Formula, System, Method, Remark, Result
hydroxylated rutile-SnO2(110) carrying 4.7 terminal OH nm⁻² and 4.7 bridging OH nm⁻², "reaction O-InMe(dmp)* + H2O → O-In(OH)(dmp)* + CH4 (co-reactant's ligand exchange; following O-H* + InMe2(dmp) → O-InMe(dmp)* + CH4; the grafted In is bonded to two OH of the surface; dmp = 3-dimethylaminopropyl), 1.29 nm² cell", r2SCAN+rVV10, sensitive to the slab's thickness, Bader charge of the reacting In atom at the transition state 1.66 e; Bader charge of the reacting C atom at the transition state -0.43 e; Bader charge of the reacting O atom at the transition state -1.21 e; Bader charge of the reacting H atom at the transition state 0.45 e
bare bixbyite-type In2O3(111), "ligand transfer O* + MoF6 → O-MoF5* + F*, which hands F to a top In atom (originally bonded to 5 O), 1.78 nm² cell", r2SCAN+rVV10, -, Bader charge of the reacting In atom at the transition state 1.98 e; Bader charge of the reacting O atom at the transition state -1.06 e; Bader charge of the reacting Mo atom at the transition state 3.11 e; Bader charge of the reacting F atom at the transition state -0.76 e